DFT results

Q: What does HSE06 give for C4H12O10Sr [P-1]?
A: The calculated energy gap is 6.13 eV.

Q: What does r²SCAN give for GaIr2BaGe [P4/nmm]?
A: The absorption cross section per unit volume of a small sphere in water from 400 to 700 nm is 16 μm²/μm³ and the absorption cross section per unit volume of a small sphere in water from 700 to 1350 nm is 5.7 μm²/μm³.

Q: What does r²SCAN give for Ir7Zr3Si4 [C2/m]?
A: The interband contribution to ε_2 at 0.5 eV is 47, the interband contribution to ε_2 at 0.75 eV is 26, the interband contribution to ε_2 at 1 eV is 28, the interband contribution to ε_2 at 1.25 eV is 25, the interband contribution to ε_2 at 1.5 eV is 25 and the interband contribution to ε_2 at 2 eV is 21.

Q: What does r²SCAN give for Zr5Ir [C2/m]?
A: The N(E_F) including spin-orbit coupling is 1.13 per eV per atom and the cohesive energy with SOC is 6.03 eV/atom.

Task: estimate the r²SCAN result for Sc2Pd12Ge7 [P-6].
Answer: ω_p 2.32 eV, √⟨v_F²⟩ 3.39 ×10⁵ m/s, ρ·λ 32.7 ×10⁻¹⁶ Ω m², plasma frequency along the direction where it is lowest 2.16 eV, largest principal plasma frequency 2.61 eV and ρλ along the most favorable axis 28.3 ×10⁻¹⁶ Ω m²

Task: estimate the r²SCAN result for V3Ag2TeS6 [Pm].
Answer: shear modulus G 41.0 GPa, modulus of elasticity in tension 102 GPa, transverse contraction ratio 0.24, density ρ 5.27 g/cm3, B 62.0 GPa and A^U 1.1

Task: estimate the HSE06 result for LaYH2I4 [P-6m2].
Answer: calculated energy gap 3.59 eV

Q: What does r²SCAN+U give for CuMnF6 [R-3]?
A: The electron density-of-states effective mass is 5.1 m0, the conduction band effective density of states N_c at 300 K is 2.9e+20 per cm³, the separation between the lowest conduction band and the next one of the same spin is 0.01 eV, the effective mass (holes) is 2.1 m0, the m*_DOS,h is 4.1 m0 and the hole effective density of states (Nv) at 300 K is 2.1e+20 per cm³.

Q: What does r²SCAN+U+rVV10 give for MnAg2Cs2Cl6 [C2/m]?
A: The nearest-neighbour Ag–Cl distance is 2.44 Å, the nearest-neighbour Mn–Cl distance is 2.52 Å and the nearest-neighbour Cs–Cl distance is 3.46 Å.

Q: What does r²SCAN give for Ru5W2SiB2 [P4/mbm]?
A: The nearest-neighbour Ru–B distance is 2.16 Å, the nearest-neighbour Ru–Si distance is 2.47 Å and the nearest-neighbour W–B distance is 2.54 Å.

Q: What does r²SCAN+U+rVV10 give for MnSrTlBr6 [P-3]?
A: The Tl 6s orbital occupancy per atom is 1.6, the occupied Tl 6s band center relative to the valence band maximum is -4.20 eV, the Tl 6p orbital occupancy per atom is 1.1, the Mn 3d orbital occupancy per atom is 5.2, the occupied Mn 3d band center relative to the valence band maximum is -3.27 eV and the Br 4p orbital occupancy per atom is 5.6.

Task: estimate the r²SCAN result for Pu5Si3 [I4/mcm].
Answer: volume magnetization μ_0M 1.80 T and spin polarisation at the Fermi level 96 %

Task: estimate the r²SCAN result for AgIrCa2N [P4/mmm].
Answer: C11 129 GPa, C12 23.1 GPa, C13 48.6 GPa, C33 406 GPa, C44 32.8 GPa and C66 26.2 GPa

Task: estimate the r²SCAN result for Zn3Rh4As [P4/mmm].
Answer: average atomic basin volume of rhodium from Bader analysis 15.7 Å³, average atomic basin volume of zinc from Bader analysis 10.4 Å³ and average atomic basin volume of arsenic from Bader analysis 13.4 Å³

Task: estimate the r²SCAN+rVV10 result for Rb4PaU3S12 [Im-3m].
Answer: electron density-of-states effective mass 7.0 m0, conduction band effective density of states N_c at 300 K 4.6e+20 per cm³, separation between the lowest conduction band and the next one of the same spin 0.00 eV, effective mass (holes) 0.62 m0, m*_DOS,h 3.0 m0 and hole effective density of states (Nv) at 300 K 1.3e+20 per cm³

Q: What does r²SCAN give for TiMn2Ga4 [I4/mmm]?
A: The free-carrier plasma energy without interband screening is 3.63 eV, the minimum unscreened ħω_p over polarizations is 3.38 eV, the lowest plasmon excitation energy is 16.07 eV, the percentage of solar radiation absorbed by an opaque slab is 47 %, the T_lum (film thickness 10 nm) is 23 % and the spectral width of the indefinite-permittivity range is 0.00 eV.